{"formula": "Cu3Au-type PtNi3", "xc": "PBEsol+DMFT", "maximum PM-phase persistent d-shell moment [μ_B]": 0.326, "maximum instantaneous local moment of a d shell [μ_B]": 1.056}
{"formula": "Ba6S5Te", "sg": "No. 12", "case": "H_i⁰, 36-atom supercell, elemental reference states", "xc": "TM", "remark": "doubtful: it includes the strain energy of another functional's geometry", "formation enthalpy [eV]": 1.43}
{"formula": "VCu2", "sg": "No. 139", "xc": "PBEsol", "remark": "without LO-TO splitting", "ω_max(Γ) [1/cm]": 257}
{"formula": "Mn2Fe2PdNi5", "sg": "No. 47", "xc": "LDA", "remark": "doubtful: it includes the strain energy of another functional's geometry", "formation enthalpy [eV atom⁻¹]": 0.08}
{"formula": "Zr4Zn6AlSn5", "sg": "No. 69", "xc": "SevenNet-l3i5 (machine-learned potential)", "bulk modulus K [GPa]": 77}
{"formula": "Ba2Cu2HfS5", "sg": "C2/m", "case": "(010) surface, 7.8 Å film", "xc": "PBEsol", "calculated lowest direct bandgap [eV]": 1.291}
{"formula": "Ba4Ag2Ga", "sg": "R-3m", "case": "Cd substituting for Ag, 1 in 8", "xc": "HSE06", "near-Fermi-level density of states (DOS, window half-width ≈ 0.4 eV) [states/eV per atom]": 0.657}
{"formula": "Ga2S2Se", "sg": "No. 109", "xc": "PET-OMat-S (machine-learned potential)", "formation enthalpy [eV atom⁻¹]": -0.65}
{"formula": "Al3PAs2 (010)", "sg": "No. 44", "case": "11.9 Å thick film", "xc": "PBEsol", "VBM depth below vacuum [eV]": 5.45}
{"formula": "Sn3Ge2Si7", "sg": "Pm", "xc": "r2SCAN", "calculated largest eigenvalue gap in the neighborhood of the Fermi level [eV]": 0.426, "calculated energy of the lowest unoccupied state relative to the highest occupied state [eV]": 0.426}
{"formula": "Rh2CuAl", "sg": "No. 123", "case": "Cu_Rh⁰, 32-atom supercell, elemental reference states", "xc": "r2SCAN+SOC", "remark": "doubtful: it includes the strain energy of another functional's geometry", "formation enthalpy [eV]": 0.46}
{"formula": "Mg4Pt2Ag", "sg": "R-3m", "case": "(0001) surface, 14.2 Å film", "xc": "LDA+SOC", "work function φ [eV]": 3.40}